Simulation summary

first transition state in the aqueous cleavage of the Si-N bond of Si(NH2)F2-NHSiH3 (a cluster model of silicon nitride) by HO2⁻ (keeping its O-O bond), 3 further explicit waters, etchant at 1 mol/L, associative path; at this point: Si-O forms / B3LYP-D4/C-PCM / Si-N distance (bond to the leaving group) 1.701 Å / magnitude of the imaginary frequency 75 cm-1 / Si-O distance (forming bond) 2.916 Å / angle between the forming bond and the bond to the leaving group 78 degrees
first transition state in the aqueous cleavage of the Si-N bond of Si(SiH3)3-NHSiH3 (a cluster model of silicon-rich nitride) by HF with H3O⁺, 3 further explicit waters, etchant at 1 mol/L, its parts already together, associative path; at this point: Si-F forms and 2 H transfers / B3LYP-D4/C-PCM / Si-N distance (bond to the leaving group) 1.932 Å / magnitude of the imaginary frequency 122 cm-1 / Si-F distance (forming bond) 2.388 Å / angle between the forming bond and the bond to the leaving group 180 degrees
first intermediate in the aqueous cleavage of the Si-N bond of Si(NHSiH3)F2-NHSiH3 (a cluster model of silicon nitride) by HF2⁻ with NH4⁺, 3 further explicit waters, etchant at 1 mol/L, its parts already together, associative path; at this point: adduct / B3LYP-D4/C-PCM / Si-N distance (bond to the leaving group) 1.744 Å
first transition state in the aqueous cleavage of the Si-N bond of Si(NHSiH3)2(OH)-NHSiH3 (a cluster model of silicon nitride) by HO2⁻ (keeping its O-O bond), 3 further explicit waters, etchant at 1 mol/L, associative path; at this point: Si-O forms / B3LYP-D4/C-PCM / Si-N distance (bond to the leaving group) 1.723 Å / magnitude of the imaginary frequency 111 cm-1 / Si-O distance (forming bond) 2.363 Å / angle between the forming bond and the bond to the leaving group 82 degrees
the second intermediate in the aqueous cleavage of the Si-N bond of SiF2-NH in the ring SiF2NH(SiH2NH)3 (a cluster model of silicon nitride) by HF2⁻, 3 further explicit waters, etchant at 1 mol/L, associative path; at this point: adduct / B3LYP-D4/C-PCM / Si-N distance (bond to the leaving group) 1.705 Å
TS2 of Si-N scission by H3PO4(aq) (silicon nitride modeled as the cluster Si(OH)3-NHSiH3), 2 further explicit waters, etchant at 1 mol/L, associative path; at this point: Si-N breaks / B3LYP-D4/C-PCM / Si-N distance (bond to the leaving group) 2.541 Å / magnitude of the imaginary frequency 143 cm-1
the fourth transition state in the aqueous cleavage of the Si-N bond of SiF3-N(SiH3)2 (a cluster model of silicon nitride) by HF2⁻, 2 further explicit waters, etchant at 1 mol/L, associative path; at this point: Si-N breaks / B3LYP-D4/C-PCM / Si-N distance (bond to the leaving group) 3.221 Å / magnitude of the imaginary frequency 54 cm-1
second transition state in the aqueous cleavage of the Si-N bond of Si(NH2)3-N(SiH3)2 (a cluster model of silicon nitride) by H2O2 (keeping its O-O bond), 3 further explicit waters, etchant at 1 mol/L, associative path; at this point: H transfer / B3LYP-D4/C-PCM / Si-N distance (bond to the leaving group) 1.770 Å / magnitude of the imaginary frequency 720 cm-1